At the r²SCAN level, NaSr₃Be₃B₃O₉F₄ (space group R3m) shows a rate of change of the band gap with pressure of 73.2 meV/GPa, a theoretical dE_g/d ln V of -6.04 eV, a theoretical logarithmic volume derivative of the minimum direct bandgap of -6.46 eV and a bulk modulus −V(∂P/∂V) of 82.5 GPa.
According to r2SCAN+rVV10, YSbS₃ (space group P2₁/m) has a rate of change of the band gap with pressure of -5.4 meV/GPa, a theoretical dE_g/d ln V of 0.34 eV, a theoretical logarithmic volume derivative of the minimum direct bandgap of -0.59 eV and a bulk modulus −V(∂P/∂V) of 62.0 GPa.
At the r2SCAN+U level, Ag2CrO2(PO4) (space group C2/m) shows a rate of change of the band gap with pressure of -4.9 meV/GPa, a theoretical dE_g/d ln V of 0.37 eV, a theoretical logarithmic volume derivative of the minimum direct bandgap of -0.47 eV and a bulk modulus −V(∂P/∂V) of 75.3 GPa.
At the r²SCAN level, Ag₃PO₄ (space group I4̄2m) shows a rate of change of the band gap with pressure of -8.2 meV/GPa, a theoretical dE_g/d ln V of 0.74 eV, a theoretical logarithmic volume derivative of the minimum direct bandgap of 0.23 eV and a bulk modulus −V(∂P/∂V) of 90.6 GPa.
At the r²SCAN level, AlAgSrF₆ (space group P3̄1c) shows a rate of change of the band gap with pressure of 7.6 meV/GPa, a theoretical dE_g/d ln V of -0.42 eV, a theoretical logarithmic volume derivative of the minimum direct bandgap of -0.42 eV and a bulk modulus −V(∂P/∂V) of 55.6 GPa.
At the r²SCAN level, Gd7YO12 (space group I212121) shows a rate of change of the band gap with pressure of 9.0 meV/GPa, a theoretical dE_g/d ln V of -1.29 eV, a theoretical logarithmic volume derivative of the minimum direct bandgap of -1.62 eV, a volume dependence of the magnetic moment, ∂ln m/∂ln V of 0.02 and a bulk modulus −V(∂P/∂V) of 143 GPa.
At the r²SCAN level, AlCsH₄ (space group Pnma) shows a rate of change of the band gap with pressure of -63.0 meV/GPa, a theoretical dE_g/d ln V of 0.62 eV and a bulk modulus −V(∂P/∂V) of 9.8 GPa.
At the r2SCAN+rVV10 level, C₃H₃NO₂S₂ (space group P2₁/c) shows a rate of change of the band gap with pressure of -125 meV/GPa, a theoretical dE_g/d ln V of 1.91 eV, a theoretical logarithmic volume derivative of the minimum direct bandgap of 1.64 eV and a bulk modulus −V(∂P/∂V) of 15.3 GPa.
According to r²SCAN, BiAsO₃ (space group P2₁/c) has a rate of change of the band gap with pressure of -162 meV/GPa, a theoretical dE_g/d ln V of 3.18 eV and a bulk modulus −V(∂P/∂V) of 19.6 GPa.
According to r²SCAN, ZnBa₂B₆O₁₂ (space group P1̄) has a rate of change of the band gap with pressure of 81.6 meV/GPa, a theoretical dE_g/d ln V of -2.65 eV, a theoretical logarithmic volume derivative of the minimum direct bandgap of -2.97 eV and a bulk modulus −V(∂P/∂V) of 32.5 GPa.
At the r2SCAN+U level, VTiO₄ (space group I4₁md) shows a rate of change of the band gap with pressure of -6.3 meV/GPa, a theoretical dE_g/d ln V of 1.56 eV, a theoretical logarithmic volume derivative of the minimum direct bandgap of 1.56 eV, a volume dependence of the magnetic moment, ∂ln m/∂ln V of 0.61 and a bulk modulus −V(∂P/∂V) of 248 GPa.
According to r²SCAN, Ruddlesden-Popper Zn₂K₃F₇ has a rate of change of the band gap with pressure of 27.4 meV/GPa, a theoretical dE_g/d ln V of -1.73 eV, a theoretical logarithmic volume derivative of the minimum direct bandgap of -3.83 eV and a bulk modulus −V(∂P/∂V) of 63.0 GPa.